Calculated properties

Formula; Space group; Case; Functional; Remark; Result
CaCdAsH; P6₃mc; -; optB88-vdW; -; computed minimum direct band gap 1.313 eV
Si7C; Pmm2; on the lattice of Ge7C; GFN1-xTB (tight binding); without LO-TO splitting; top zone-centre optical mode 512 cm^-1
Pb₂TiS₃Se₃; P3m1; -; SCAN; -; near-Fermi-level density of states (DOS, window half-width ≈ 0.2 eV) 0.178 states/eV per atom
BeZnTe₂ (beryllium zinc telluride); I4̄2d; -; HISS; -; "elastic stiffness c13 40.77 GPa; elastic stiffness c33 87.85 GPa; elastic stiffness c44 44.03 GPa; isotropic Poisson ratio (VRH) 0.247; speed of sound (longitudinal, polycrystalline) 4.369 km s⁻¹; S-wave velocity of the polycrystalline material 2.534 km s⁻¹"
SrMgPt2Si2; P-3m1; -; TM; -; formation energy from the elements -0.8 eV per atom
Pb6SSe5; C2/m; +0.5% biaxial strain in the (100) plane; HSE06; -; "computed minimum direct band gap 0.823 eV; strain energy per atom 0.345 meV atom⁻¹; average in-plane stress (tensile positive) 0.380 GPa"
Ga8PAs5Sb2; R3m; -; PBEsol; -; K0 64 GPa
Ta-Pt compound TaPt; Amm2; constrained to the MoPt lattice; LDA; -; near-Fermi-level density of states (DOS, window half-width ≈ 0.2 eV) 0.921 states/eV per atom
Au-Cu-In compound AuCuIn₄; P4/mmm; -; PBEsol+D3; -; near-Fermi-level density of states (DOS, window half-width ≈ 0.4 eV) 0.334 states/eV per atom
Pd-Au-In compound PdAuIn₂; P3̄m1; -; LDA; -; near-Fermi-level density of states (DOS, window half-width ≈ 0.4 eV) 0.385 states/eV per atom
Na₃InP₂ (sodium indium phosphide); Ibam; ε_biax = -3% in the (001) plane; PBEsol; -; "strain energy per atom 5.200 meV atom⁻¹; average in-plane stress (tensile positive) -1.121 GPa"
B₄P₂AsSb; R3m; 12 GPa; r2SCAN; -; computed electronic band gap 0.3 eV